IrCo intermetallic in R-3m, -2.4% isotropic strain within the (11-20) plane by SCAN -> theoretical band-gap energy 0.00 eV
ordered RbBr0.5Cl0.5 in P4/mmm, with the lattice vectors of Cs2BrCl by PBEsol -> mean NN distance 3.602 Å, average nearest-neighbor distance at the 8-coordinate Rb site 3.602 Å
aluminum hafnium titanium carbide Al4HfTiC5 in R3m by PBEsol -> volume per atom 11.3 A^3/atom
HgBa2Ca2Cu3O8 in P4/mmm by LDA -> formation energy from the elements -2.10 eV per atom
PdAl2 intermetallic in Fm-3m by PET-MAD-S 1.6 (machine-learned potential) -> longitudinal acoustic velocity (polycrystalline average) 5.501 km s⁻¹, aggregate shear-wave velocity VS 2.410 km s⁻¹, Debye temperature ΘD from the average sound velocity 313.5 K
Ge2ScGaTe5 in R3m by rev-vdW-DF2 -> formation energy from the elements -0.42 eV per atom
Mg2AsI in R3m by PET-OMat-S+D3(BJ) (machine-learned potential) -> volume per atom 30.5 A^3/atom
platinum vanadium niobium oxide PtV2Nb2O9 in Cmc21 by PBE+U -> unit-cell parameter a 23.75 Å, lattice parameter b 5.049 Å, length of lattice vector c 5.426 Å
PtOS in Cmmm by r2SCAN -> electronic density of states near the Fermi level (within about 0.2 eV) 0.514 states/eV per atom
ordered GaP0.25As0.75 in Amm2 by PBEsol -> theoretical density 5.044 g cm⁻³, mean NN distance 2.405 Å, unit-cell parameter a 3.966 Å, lattice parameter b 7.927 Å, length of lattice vector c 11.20 Å, average nearest-neighbor distance at the 4-coordinate Ga site 2.427 Å
lithium tantalum niobium oxide Li2TaNbO6 in C2, [001] axis strained uniaxially by -0.5% by PBEsol -> d_max from O to its first coordination shell 2.079 Å, average transverse strain -0.012 %
rutile GeO2 in P42/mnm by PBEsol -> theoretical band-gap energy 1.56 eV; vs experimental value: band gap 4.68 eV (rutile)
FeSi-type RuSi in P213, +1.5% isotropic strain within the (001) plane by PBEsol -> theoretical density 8.197 g cm⁻³, mean NN distance 2.385 Å, minimum first-shell coordination distance d_min of Ru 2.385 Å, d_max from Ru to its first coordination shell 2.897 Å, strain along the (001) plane normal -1.504 %; vs experimental value: unstrained RuSi (FeSi type, P213): density 8.25 g/cm³
tungsten molybdenum nitride W4Mo3N7 in P3m1 by PBEsol -> electronic density of states near the Fermi level (within about 0.4 eV) 0.528 states/eV per atom, ΔE relative to the P-6m2 ordered structure (21% unlike pairs) 5.068 meV/atom
strontium hafnium zirconium oxide Sr2HfZrO6 in Pmm2, at p = 6 GPa by PBEsol -> theoretical band-gap energy 3.54 eV
GaB2As2Sb in P3m1 by PET-OMAD-S (machine-learned potential) (remark: without LO-TO splitting) -> maximum zone-center phonon frequency (no LO-TO splitting) 628 cm^-1